DFT results

When Cu3Au-type TiPt3 (cell and coordinates from the r²SCAN meta-GGA) is calculated with r2SCAN+SOC + Boltzmann transport with a constant relaxation time (remark: the same calculation in r2SCAN missed its lab check on Hall coefficients for a constant mean free path; the mean Hall coefficient's sign depends on the scattering that is assumed; may not be converged), the low-field Hall coefficient R0 at T = 295 K is 6.33 ×10⁻¹⁰ m³/C.
When Pt3Tl2 (P63/mmc) (r2SCAN structure) is calculated with HSE06 + Boltzmann transport with a constant relaxation time (remark: the same calculation in r2SCAN missed its lab check on Hall coefficients for a constant mean free path; the mean Hall coefficient's sign depends on the scattering that is assumed), the ordinary low-field Hall coefficient RH for B ∥ a at 295 K (negative for electrons) is -24.0 ×10⁻¹⁰ m³/C, the ordinary part of the weak-field Hall coefficient at 295 K for H//c (RH < 0 if electron-like) is 88.6 ×10⁻¹⁰ m³/C and the direction-averaged ordinary low-field Hall coefficient RH at 295 K (negative for electrons) is 13.5 ×10⁻¹⁰ m³/C.
We ran r2SCAN + Boltzmann transport with electron-phonon scattering on Cs (Im-3m, #229) (remark: this method missed its lab check on Hall coefficients for a constant mean free path) and found that its low-field Hall coefficient R0 at T = 295 K is -7.47 ×10⁻¹⁰ m³/C and its phonon-limited Hall mobility μH at 295 K is 80 cm²/(V s).
When Ge1 Ir1 (Pnma, #62) (relaxed using the r2SCAN functional, b the shortest axis and c the longest) is calculated with LAK + Boltzmann transport with a constant mean free path (remark: the same calculation in r2SCAN missed its lab check; so anisotropic that a polycrystal's value can lie far from the mean), the ordinary low-field Hall coefficient RH for B ∥ a at 295 K (negative for electrons) is 1.52 ×10⁻¹⁰ m³/C, the ordinary RH at 295 K (H ∥ b, low-field limit, negative if electron-like) is 1.41 ×10⁻¹⁰ m³/C, the ordinary part of the weak-field Hall coefficient at 295 K for H//c (RH < 0 if electron-like) is 2.16 ×10⁻¹⁰ m³/C and the direction-averaged ordinary low-field Hall coefficient RH at 295 K (negative for electrons) is 1.70 ×10⁻¹⁰ m³/C.
When Ca1 Pb1 Zn1 (P63/mmc, #194) (cell and coordinates from the r²SCAN meta-GGA) is calculated with PBEsol + Boltzmann transport with a constant relaxation time (remark: the same calculation in r2SCAN missed its lab check on Hall coefficients for a constant mean free path; the mean Hall coefficient's sign depends on the scattering that is assumed; so anisotropic that a polycrystal's value can lie far from the mean), the ordinary low-field Hall coefficient RH for B ∥ a at 295 K (negative for electrons) is -1.47 ×10⁻¹⁰ m³/C, the ordinary part of the weak-field Hall coefficient at 295 K for H//c (RH < 0 if electron-like) is 7.95 ×10⁻¹⁰ m³/C and the direction-averaged ordinary low-field Hall coefficient RH at 295 K (negative for electrons) is 1.67 ×10⁻¹⁰ m³/C.
We ran LAK + Boltzmann transport with a constant mean free path on Lu2Ni2Al (Immm) (r2SCAN structure, axes a < b < c) (remark: the same calculation in r2SCAN missed its lab check; so anisotropic that a polycrystal's value can lie far from the mean) and found that its ordinary low-field Hall coefficient RH for B ∥ a at 295 K (negative for electrons) is -5.10 ×10⁻¹⁰ m³/C, its ordinary RH at 295 K (H ∥ b, low-field limit, negative if electron-like) is 2.12 ×10⁻¹⁰ m³/C, its ordinary part of the weak-field Hall coefficient at 295 K for H//c (RH < 0 if electron-like) is 1.52 ×10⁻¹⁰ m³/C and its direction-averaged ordinary low-field Hall coefficient RH at 295 K (negative for electrons) is -0.488 ×10⁻¹⁰ m³/C.
When Ca2 Li2 O10 Ta3 (I4/mmm, #139) (cell and coordinates from the r²SCAN meta-GGA) is calculated with LAK + Boltzmann transport with a constant relaxation time (remark: the same calculation in r2SCAN missed its lab check on Hall coefficients for a constant mean free path; so anisotropic that a polycrystal's value can lie far from the mean; numerically unsure, as it hardly conducts in one direction), the ordinary low-field Hall coefficient RH for B ∥ a at 295 K (negative for electrons) is -0.262 ×10⁻¹⁰ m³/C, the ordinary part of the weak-field Hall coefficient at 295 K for H//c (RH < 0 if electron-like) is -13.8 ×10⁻¹⁰ m³/C and the direction-averaged ordinary low-field Hall coefficient RH at 295 K (negative for electrons) is -4.78 ×10⁻¹⁰ m³/C.
We ran PBEsol + Boltzmann transport with a constant mean free path on rock-salt ScSe (Fm-3m) (r2SCAN structure) (remark: the same calculation in r2SCAN missed its lab check; the lattice has imaginary phonons at 295 K in one or more functionals) and found that its low-field Hall coefficient R0 at T = 295 K is -2.03 ×10⁻¹⁰ m³/C.
When Ga2 Li1 Pd1 (Fm-3m, #225) (cell and coordinates from the r²SCAN meta-GGA) is calculated with PBEsol + Boltzmann transport with a constant relaxation time (remark: the same calculation in r2SCAN missed its lab check on Hall coefficients for a constant mean free path), the low-field Hall coefficient R0 at T = 295 K is 1.18 ×10⁻¹⁰ m³/C.
When Mg3Au (P-3c1) (r2SCAN structure) is calculated with r2SCAN+SOC + Boltzmann transport with a constant mean free path (remark: the same calculation in r2SCAN missed its lab check; a component's sign depends on the scattering that is assumed), the ordinary low-field Hall coefficient RH for B ∥ a at 295 K (negative for electrons) is 1.08 ×10⁻¹⁰ m³/C, the ordinary part of the weak-field Hall coefficient at 295 K for H//c (RH < 0 if electron-like) is 2.09 ×10⁻¹⁰ m³/C and the direction-averaged ordinary low-field Hall coefficient RH at 295 K (negative for electrons) is 1.42 ×10⁻¹⁰ m³/C.
When Al1 Cu4 (P213, #198) (cell and coordinates from the r²SCAN meta-GGA) is calculated with r2SCAN + Boltzmann transport with a constant mean free path (remark: this method missed its lab check; the mean Hall coefficient's sign depends on the scattering that is assumed), the low-field Hall coefficient R0 at T = 295 K is 3.17 ×10⁻¹⁰ m³/C.
When B1 Rh6 Ti2 (Fm-3m, #225) (cell and coordinates from the r²SCAN meta-GGA) is calculated with r2SCAN + Boltzmann transport with a constant mean free path (remark: this method missed its lab check; the bands' parts of the mean Hall coefficient nearly cancel, so unequal scattering could change even its sign), the low-field Hall coefficient R0 at T = 295 K is 0.159 ×10⁻¹⁰ m³/C.
When Ti3SiC2 MAX phase (cell and coordinates from the r²SCAN meta-GGA) is calculated with HSE06 + Boltzmann transport with a constant mean free path (remark: the same calculation in r2SCAN missed its lab check), the ordinary low-field Hall coefficient RH for B ∥ a at 295 K (negative for electrons) is -2.79 ×10⁻¹⁰ m³/C, the ordinary part of the weak-field Hall coefficient at 295 K for H//c (RH < 0 if electron-like) is 1.30 ×10⁻¹⁰ m³/C and the direction-averaged ordinary low-field Hall coefficient RH at 295 K (negative for electrons) is -1.42 ×10⁻¹⁰ m³/C.
We ran PBEsol + Boltzmann transport with a constant mean free path on YZnSn (P63/mmc) (r2SCAN structure) (remark: the same calculation in r2SCAN missed its lab check) and found that its ordinary low-field Hall coefficient RH for B ∥ a at 295 K (negative for electrons) is -20.3 ×10⁻¹⁰ m³/C, its ordinary part of the weak-field Hall coefficient at 295 K for H//c (RH < 0 if electron-like) is 1.84 ×10⁻¹⁰ m³/C and its direction-averaged ordinary low-field Hall coefficient RH at 295 K (negative for electrons) is -12.9 ×10⁻¹⁰ m³/C.
We ran r2SCAN + Boltzmann transport with electron-phonon scattering on Zr2Zn (I4/mmm) (remark: this method missed its lab check on Hall coefficients for a constant mean free path; the lattice has imaginary phonons at 295 K in one or more functionals) and found that its ordinary low-field Hall coefficient RH for B ∥ a at 295 K (negative for electrons) is -3.01 ×10⁻¹⁰ m³/C, its ordinary part of the weak-field Hall coefficient at 295 K for H//c (RH < 0 if electron-like) is -3.17 ×10⁻¹⁰ m³/C, its direction-averaged ordinary low-field Hall coefficient RH at 295 K (negative for electrons) is -3.06 ×10⁻¹⁰ m³/C and its 295 K Hall mobility calculated from directional means (phonon scattering only) is 5.4 cm²/(V s).
We ran HSE06 + Boltzmann transport with a constant mean free path on MoB-type WB (cell and coordinates from the r²SCAN meta-GGA) (remark: the same calculation in r2SCAN missed its lab check) and found that its ordinary low-field Hall coefficient RH for B ∥ a at 295 K (negative for electrons) is -1.15 ×10⁻¹⁰ m³/C, its ordinary part of the weak-field Hall coefficient at 295 K for H//c (RH < 0 if electron-like) is -0.851 ×10⁻¹⁰ m³/C and its direction-averaged ordinary low-field Hall coefficient RH at 295 K (negative for electrons) is -1.05 ×10⁻¹⁰ m³/C.
We ran HSE06 + Boltzmann transport with a constant mean free path on MgRuSn4 (I4/mcm) (r2SCAN structure) (remark: the same calculation in r2SCAN missed its lab check; the mean Hall coefficient's sign depends on the scattering that is assumed; so anisotropic that a polycrystal's value can lie far from the mean) and found that its ordinary low-field Hall coefficient RH for B ∥ a at 295 K (negative for electrons) is -14.6 ×10⁻¹⁰ m³/C, its ordinary part of the weak-field Hall coefficient at 295 K for H//c (RH < 0 if electron-like) is -19.6 ×10⁻¹⁰ m³/C and its direction-averaged ordinary low-field Hall coefficient RH at 295 K (negative for electrons) is -16.3 ×10⁻¹⁰ m³/C.
We ran PBEsol + Boltzmann transport with a constant mean free path on filled β-Mn-type Mo3Pd2N (cell and coordinates from the r²SCAN meta-GGA) (remark: the same calculation in r2SCAN missed its lab check; the mean Hall coefficient's sign depends on the scattering that is assumed) and found that its low-field Hall coefficient R0 at T = 295 K is -0.512 ×10⁻¹⁰ m³/C.
We ran HSE06 + Boltzmann transport with a constant relaxation time on alpha-MgPd3 (cell and coordinates from the r²SCAN meta-GGA) (remark: the same calculation in r2SCAN missed its lab check on Hall coefficients for a constant mean free path; the mean Hall coefficient's sign depends on the scattering that is assumed) and found that its ordinary low-field Hall coefficient RH for B ∥ a at 295 K (negative for electrons) is -3.13 ×10⁻¹⁰ m³/C, its ordinary part of the weak-field Hall coefficient at 295 K for H//c (RH < 0 if electron-like) is -3.14 ×10⁻¹⁰ m³/C and its direction-averaged ordinary low-field Hall coefficient RH at 295 K (negative for electrons) is -3.13 ×10⁻¹⁰ m³/C.
When Au2Bi (Fd-3m) (r2SCAN structure) is calculated with HSE06 + Boltzmann transport with a constant mean free path (remark: the same calculation in r2SCAN missed its lab check), the low-field Hall coefficient R0 at T = 295 K is -0.154 ×10⁻¹⁰ m³/C.
When In1 P3 (R-3m, #166) (cell and coordinates from the r²SCAN meta-GGA) is calculated with PBEsol + Boltzmann transport with a constant relaxation time (remark: the same calculation in r2SCAN missed its lab check on Hall coefficients for a constant mean free path; the mean Hall coefficient's sign depends on the scattering that is assumed), the ordinary low-field Hall coefficient RH for B ∥ a at 295 K (negative for electrons) is -39.7 ×10⁻¹⁰ m³/C, the ordinary part of the weak-field Hall coefficient at 295 K for H//c (RH < 0 if electron-like) is -29.8 ×10⁻¹⁰ m³/C and the direction-averaged ordinary low-field Hall coefficient RH at 295 K (negative for electrons) is -36.4 ×10⁻¹⁰ m³/C.
We ran LAK + Boltzmann transport with a constant mean free path on HfCuSi (Pnma) (r2SCAN structure, axes b < a < c) (remark: the same calculation in r2SCAN missed its lab check) and found that its ordinary low-field Hall coefficient RH for B ∥ a at 295 K (negative for electrons) is 3.05 ×10⁻¹⁰ m³/C, its ordinary RH at 295 K (H ∥ b, low-field limit, negative if electron-like) is 3.96 ×10⁻¹⁰ m³/C, its ordinary part of the weak-field Hall coefficient at 295 K for H//c (RH < 0 if electron-like) is 1.48 ×10⁻¹⁰ m³/C and its direction-averaged ordinary low-field Hall coefficient RH at 295 K (negative for electrons) is 2.83 ×10⁻¹⁰ m³/C.
When Na1 Sn5 (P-421m, #113) (cell and coordinates from the r²SCAN meta-GGA) is calculated with r2SCAN + Boltzmann transport with a constant mean free path (remark: this method missed its lab check; so anisotropic that a polycrystal's value can lie far from the mean), the ordinary low-field Hall coefficient RH for B ∥ a at 295 K (negative for electrons) is -30.4 ×10⁻¹⁰ m³/C, the ordinary part of the weak-field Hall coefficient at 295 K for H//c (RH < 0 if electron-like) is -0.932 ×10⁻¹⁰ m³/C and the direction-averaged ordinary low-field Hall coefficient RH at 295 K (negative for electrons) is -20.6 ×10⁻¹⁰ m³/C.
We ran r2SCAN + Boltzmann transport with a constant relaxation time on Ru2Si (Pnma) (r2SCAN structure, axes b < a < c) (remark: this method missed its lab check on Hall coefficients for a constant mean free path; a component's sign depends on the scattering that is assumed) and found that its ordinary low-field Hall coefficient RH for B ∥ a at 295 K (negative for electrons) is 3.40 ×10⁻¹⁰ m³/C, its ordinary RH at 295 K (H ∥ b, low-field limit, negative if electron-like) is 1.16 ×10⁻¹⁰ m³/C, its ordinary part of the weak-field Hall coefficient at 295 K for H//c (RH < 0 if electron-like) is 0.559 ×10⁻¹⁰ m³/C and its direction-averaged ordinary low-field Hall coefficient RH at 295 K (negative for electrons) is 1.71 ×10⁻¹⁰ m³/C.